BaRhIn (Pnma); r2SCAN; R at λ = 450 nm 54 %; R at λ = 550 nm 55 %; R at λ = 633 nm 58 %; R at λ = 650 nm 59 %
Au2GeP2 (C2/m); r2SCAN; R at λ = 450 nm 44 %; R at λ = 550 nm 43 %; R at λ = 633 nm 44 %; R at λ = 650 nm 44 %
MnFeZnGa (I-4m2); r2SCAN; R at λ = 450 nm 51 %; R at λ = 550 nm 52 %; R at λ = 633 nm 52 %; R at λ = 650 nm 53 %
YScSn2 (Pmc2_1); r2SCAN; R at λ = 450 nm 47 %; R at λ = 550 nm 45 %; R at λ = 633 nm 47 %; R at λ = 650 nm 47 %
Mg3Ni9C2P (P-3m1); r2SCAN; R at λ = 450 nm 39 %; R at λ = 550 nm 50 %; R at λ = 633 nm 57 %; R at λ = 650 nm 57 %
Y8AsP4S3 (R-3m); r2SCAN; R at λ = 450 nm 28 %; R at λ = 550 nm 23 %; R at λ = 633 nm 18 %; R at λ = 650 nm 16 %
L10 PtCd; r2SCAN; R at λ = 450 nm 50 %; R at λ = 550 nm 56 %; R at λ = 633 nm 60 %; R at λ = 650 nm 60 %
Sr3AgAu2 (Cmmm); r2SCAN; R at λ = 450 nm 39 %; R at λ = 550 nm 42 %; R at λ = 633 nm 40 %; R at λ = 650 nm 41 %
La2YScO (P4/mmm); r²SCAN+rVV10; R at λ = 450 nm 58 %; R at λ = 550 nm 59 %; R at λ = 633 nm 62 %; R at λ = 650 nm 62 %
Ba3Ni4Ga4 (I-43m); r2SCAN; R at λ = 450 nm 49 %; R at λ = 550 nm 57 %; R at λ = 633 nm 54 %; R at λ = 650 nm 53 %
BaBi2As2 (R-3m); r²SCAN+rVV10; R at λ = 450 nm 47 %; R at λ = 550 nm 45 %; R at λ = 633 nm 44 %; R at λ = 650 nm 42 %
SrPtZn6 (P4/mmm); r2SCAN; R at λ = 450 nm 62 %; R at λ = 550 nm 76 %; R at λ = 633 nm 78 %; R at λ = 650 nm 78 %